Simulation summary

In the lab, Nb (Im-3m) shows a C11 of 240.2 GPa (single crystal), a C12 of 132 GPa (bcc) and a C44 of 29 GPa (bcc, single crystal, 300 K, adiabatic). MACE-MPA-0 (machine-learned potential) gives body-centered cubic Nb an elastic tensor component C11 of 233.4 GPa, an elastic tensor component C12 of 120.2 GPa and an elastic tensor component C44 of -16.71 GPa.
SevenNet-0 (machine-learned potential) predicts that NbTaTe8 (P422, #89) has an elastic tensor component C11 of 22.46 GPa, an elastic tensor component C12 of 26.82 GPa, an elastic tensor component C13 of 12.07 GPa, an elastic tensor component C33 of 31.44 GPa and an elastic tensor component C44 of 6.58 GPa.
MACE-MPA-0 (machine-learned potential) gives GaAgO2 (P3m1, #156) an elastic tensor component C11 of 80.30 GPa, an elastic tensor component C12 of 100.4 GPa, an elastic tensor component C13 of 71.66 GPa, an elastic tensor component C33 of 203.7 GPa and an elastic tensor component C44 of 5.79 GPa.
PBE predicts that L12 PdNi3 has an elastic tensor component C11 of 255.1 GPa, an elastic tensor component C12 of 148.4 GPa, an elastic tensor component C44 of 109.5 GPa, a ν_VRH of 0.306, a longitudinal wave speed c_L in a polycrystal of 5.504 km/s and an aggregate shear-wave velocity V_S of 2.911 km/s.
PBEsol predicts that NiCoFe2 (P4/mmm, #123) (remark: doubtful: the cell is unstable against strain in DFT) has an elastic tensor component C11 of 212.3 GPa, an elastic tensor component C12 of 233.2 GPa, an elastic tensor component C13 of 186.7 GPa, an elastic tensor component C33 of 252.4 GPa and an elastic tensor component C44 of 118.1 GPa.
PBE+D3(BJ) predicts that PbSn2MgO4 (I4mm, #107) has an elastic tensor component C11 of 158.9 GPa, an elastic tensor component C12 of -1.90 GPa, an elastic tensor component C13 of 12.55 GPa, an elastic tensor component C33 of 28.30 GPa, an elastic tensor component C44 of 2.65 GPa and a highest Γ-point phonon frequency of the simulation cell of 554.2 1/cm.
PBE gives LaScYSbO6 (R3) (remark: doubtful: the cell is unstable against strain in DFT) an elastic tensor component C11 of 120.0 GPa, an elastic tensor component C12 of 124.2 GPa, an elastic tensor component C13 of 62.71 GPa, an elastic tensor component C33 of 130.4 GPa and an elastic tensor component C44 of 43.95 GPa.
PET-OMat-S+D3(BJ) (machine-learned potential) gives PbSiAs2 (R3m) an elastic tensor component C11 of 63.30 GPa, an elastic tensor component C12 of 15.33 GPa, an elastic tensor component C13 of 4.45 GPa, an elastic tensor component C33 of 41.56 GPa and an elastic tensor component C44 of -6.78 GPa.
SevenNet-0 (machine-learned potential) predicts that CuNaK4Sb2 (R-3m, #166) has an elastic tensor component C11 of 27.47 GPa, an elastic tensor component C12 of 15.99 GPa, an elastic tensor component C13 of 7.49 GPa, an elastic tensor component C33 of 35.35 GPa, an elastic tensor component C44 of 2.61 GPa and a highest Γ-point phonon frequency of the simulation cell of 244.8 1/cm.
PET-OMat-S (machine-learned potential) predicts that Ag2CuAl (I-4m2) has an elastic tensor component C11 of 110.7 GPa, an elastic tensor component C12 of 116.3 GPa, an elastic tensor component C13 of 86.23 GPa, an elastic tensor component C33 of 137.0 GPa and an elastic tensor component C44 of 42.90 GPa.
PBE predicts that Ag (Im-3m) has an elastic tensor component C11 of 84.63 GPa, an elastic tensor component C12 of 93.40 GPa and an elastic tensor component C44 of 54.41 GPa.
PET-OMat-S (machine-learned potential) gives PdCuGe4 (R-3m) an elastic tensor component C11 of 82.45 GPa, an elastic tensor component C12 of 86.05 GPa, an elastic tensor component C13 of 67.57 GPa, an elastic tensor component C33 of 98.88 GPa, an elastic tensor component C44 of 7.90 GPa and a highest Γ-point phonon frequency of the simulation cell of 182.0 1/cm.
PBEsol predicts that Cu4OSe (P-43m, #215) (remark: doubtful: the cell is unstable against strain in DFT) has an elastic tensor component C11 of 93.19 GPa, an elastic tensor component C12 of 86.62 GPa and an elastic tensor component C44 of -2.34 GPa.
SevenNet-l3i5 (machine-learned potential) predicts that bcc Au has an elastic tensor component C11 of 113.7 GPa, an elastic tensor component C12 of 128.0 GPa and an elastic tensor component C44 of 33.59 GPa.
PET-OMat-S (machine-learned potential) gives HgMnCs2F6 (Fm-3m, #225) an elastic tensor component C11 of 33.95 GPa, an elastic tensor component C12 of 2.95 GPa and an elastic tensor component C44 of -2.27 GPa.
PET-OMat-S (machine-learned potential) gives InCuNi (P3m1, #156) an elastic tensor component C11 of 188.9 GPa, an elastic tensor component C12 of 105.8 GPa, an elastic tensor component C13 of 78.65 GPa, an elastic tensor component C33 of 199.1 GPa and an elastic tensor component C44 of 15.86 GPa.
PET-OMat-S+D3(BJ) (machine-learned potential) gives Zn2CdTe2Se (P3m1, #156) an elastic tensor component C11 of 68.49 GPa, an elastic tensor component C12 of 35.01 GPa, an elastic tensor component C13 of 32.23 GPa, an elastic tensor component C33 of 86.39 GPa, an elastic tensor component C44 of -4.03 GPa and a highest Γ-point phonon frequency of the simulation cell of 216.3 1/cm.
PET-OMat-S (machine-learned potential) predicts that Zn2AuNi2Ti (P4mm, #99) has an elastic tensor component C11 of 138.4 GPa, an elastic tensor component C12 of 140.2 GPa, an elastic tensor component C13 of 127.5 GPa, an elastic tensor component C33 of 155.3 GPa and an elastic tensor component C44 of 71.66 GPa.
PBE+D3(BJ) gives Ga2In2TeS3 (R3m, #160) (remark: doubtful: the cell is unstable against strain in DFT) an elastic tensor component C11 of -3.33 GPa, an elastic tensor component C12 of 104.4 GPa, an elastic tensor component C13 of 13.60 GPa, an elastic tensor component C33 of 36.33 GPa and an elastic tensor component C44 of 12.59 GPa.
PET-OMAD-S (machine-learned potential) gives Ca4SiIBr3 (P-43m) an elastic tensor component C11 of 46.20 GPa, an elastic tensor component C12 of 16.80 GPa, an elastic tensor component C44 of -0.39 GPa and a highest Γ-point phonon frequency of the simulation cell of 253.4 1/cm.
LDA predicts that SnO2 (P3121, #152) has an elastic tensor component C11 of 25.36 GPa, an elastic tensor component C12 of 21.09 GPa, an elastic tensor component C13 of 13.41 GPa, an elastic tensor component C33 of 54.09 GPa and an elastic tensor component C44 of 2.66 GPa.
MACE-MPA-0 (machine-learned potential) gives AgCoAs4 (R-3m, #166) an elastic tensor component C11 of 117.7 GPa, an elastic tensor component C12 of 82.76 GPa, an elastic tensor component C13 of 76.38 GPa, an elastic tensor component C33 of 119.8 GPa and an elastic tensor component C44 of 2.28 GPa.
PBEsol predicts that PdFe (P63/mmc, #194) has an elastic tensor component C11 of 305.6 GPa, an elastic tensor component C12 of 150.9 GPa, an elastic tensor component C13 of 110.9 GPa, an elastic tensor component C33 of 351.4 GPa, an elastic tensor component C44 of 67.17 GPa and a ν_VRH of 0.315.
PBEsol predicts that NiFe2Ru (P4/mmm, #123) (remark: doubtful: the cell is unstable against strain in DFT) has an elastic tensor component C11 of 238.2 GPa, an elastic tensor component C12 of 256.4 GPa, an elastic tensor component C13 of 160.0 GPa, an elastic tensor component C33 of 330.7 GPa and an elastic tensor component C44 of 134.1 GPa.